MgHgZn2Se4 in I-42m / hybrid DFT (HSE06) / calculated least direct gap: 1.98 eV / calculated band gap with spin-orbit coupling: 1.85 eV / calculated least direct gap with spin-orbit coupling: 1.85 eV
K2CrF5 in C2/c / hybrid DFT (HSE06) / calculated least direct gap: 5.30 eV
LaRuH5 in Immm / hybrid DFT (HSE06) / calculated least direct gap: 2.13 eV / calculated band gap with spin-orbit coupling: 1.55 eV
Ag3Cl4F in Cc / hybrid DFT (HSE06) / calculated least direct gap: 0.98 eV
Ba2CaS2I2 in I4/mmm / hybrid DFT (HSE06) / calculated least direct gap: 3.84 eV / calculated band gap with spin-orbit coupling: 3.75 eV / calculated least direct gap with spin-orbit coupling: 3.79 eV
La2SeF4 in R-3m / hybrid DFT (HSE06) / calculated least direct gap: 4.26 eV / calculated band gap with spin-orbit coupling: 4.12 eV / calculated least direct gap with spin-orbit coupling: 4.12 eV
MnH2C6O4S in C2/c / hybrid DFT (HSE06) / calculated least direct gap: 3.87 eV
MnIn(BF4)2 in P-3m1 / hybrid DFT (HSE06) / calculated least direct gap: 1.34 eV